First-principles data

[MACE-MPA-0+D3(BJ) (machine-learned potential)] rhombohedral LaO9Sr3Y3 in R3, No. 146: average volume per atom = 16.8 Å3/atom
[r²SCAN] tetragonal BeNa2S4Sn in I-4, No. 82: average volume per atom = 22.5 Å3/atom
[r²SCAN] monoclinic ordered Ga0.5Al0.5P0.25Sb0.5As0.25 in C2, No. 5: average volume per atom = 25.1 Å3/atom
[GGA-PBEsol] SrCaAg3In in Cm: average volume per atom = 24.4 Å3/atom